Within ωB97M-V/SMD//B3LYP-D4, the Si(OH)3-N(SiH3)2 + NH4⁺/HF2⁻ reaction in water (Si–N cleavage, silicon nitride cluster model) (3 more waters included explicitly, 1 mol dm⁻³ etchant with its components already associated, proceeds associatively) (remark: this method missed its lab check) is found to have a ΔG of the first intermediate (adduct) vs. separated reactants at 25 °C of 32.5 kJ mol⁻¹.
Cr at the Rh(111)/TiN(111) coincidence interface with Ti-terminated TiN (one solute atom per 1.00 nm², with TiN strained -0.4% and -0.4% to fit a 16:13 surface-cell match at 13.9° rotation) was studied in GGA-PBEsol (remark: not checked against measurements; an idealized interface, with no sites tried inside the TiN), where its E_seg,min (from a bulk Rh substitutional site, negative if bound) equals 0.17 eV.
C on O's site near the interface of amorphous SiO2 on amorphous InGaZnO4 (1.7 Å into the amorphous InGaZnO4 from interface 1) was studied in HISS (remark: one site in one model; the glass itself may hold the carrier; includes a wider rearrangement of the stack; an unsure charge correction; the same calculation in HSE06 missed its lab check), where its defect level (+4/+2) above EV of a-InGaZnO4 equals 3.49 eV.
Within r²SCAN, SiO2 (#92) (low-cristobalite structure, pulled along [100], all other stress components zero) is found to have a deformation energy ΔE at 1% strain in tension of 0.2 meV per atom, a deformation energy ΔE at 2.5% strain in tension of 1.5 meV per atom, a deformation energy ΔE at 5% strain in tension of 6.0 meV per atom, a deformation energy ΔE at 6.2% strain in tension of 9.4 meV per atom, a deformation energy ΔE at 6.9% strain in tension of 11.4 meV per atom and a deformation energy ΔE at 7.5% strain in tension of 13.5 meV per atom.
Within r2SCAN ΔSCF, Cd on Ga's site next to Ge on Ga's site in wurtzite GaN (P63mc) (charge 0, atom: Ge with 4 N at 1.83 to 1.90 Å, part of the defect) (remark: such values missed their lab check) is found to have a Ge 2p core-level shift with respect to Ge_Ga in the +1 charge state of -0.52 eV, an initial-state Ge 2p binding-energy shift with respect to the Ge_Ga defect with charge +1 of -0.53 eV and a final-state screening term in ΔEB(Ge 2p) relative to Ge_Ga(q = +1) of 0.01 eV.
Within rev-vdW-DF2, the surface reaction CH2CHCH(ads) + O(ads) → CH2CCH(ads) + OH(ads) on Rh(100) is found to have a C-H bond length in the transition state (breaking bond) of 1.34 Å, a length of the forming H-O bond in the transition state of 1.37 Å, a transition-state imaginary-mode wavenumber with immobile slab atoms, sign dropped of 1458 cm^-1, a net QTAIM charge on the adsorbate in the transition state of -0.90 e and a ΔE_ZPE‡ for the forward reaction of -0.11 eV.
cleavage of Ge–O in Ge(GeH3)3–OGeH3 by HF (aq.), native Ge oxide cluster model (1 M etchant, 3 more waters treated explicitly, associative channel) was studied in ωB97M-V/SMD//B3LYP-D4 (remark: this method missed its lab check; no saddle was found, so a constrained structure stands in for it), where its activation free energy from the separated reactants to the first transition state (Ge–F bond formation) at 25 °C equals 66.9 kJ mol⁻¹ and its Gibbs energy of the Ge–O cleavage transition state (TS2) at 25 °C measured from the reactants at infinite separation equals 17.4 kJ mol⁻¹.
C_O with added H near the a-HfO2/a-In3GaZn2O8 interface (6.4 Å into the a-In3GaZn2O8 from interface 2) was studied in r²SCAN (remark: one site in one model; includes a wider rearrangement of the stack; the passivant doesn't stay bonded at the defect; not checked against measurements), where its binding energy (positive if bound) relative to interstitial H 6.3 Å into the amorphous In3GaZn2O8, Fermi level at the VBM of amorphous In3GaZn2O8 equals 0.53 eV and its binding energy of H relative to interstitial H at 6.3 Å into the amorphous In3GaZn2O8, positive for bound, EF at the a-In3GaZn2O8 CBM equals 0.53 eV.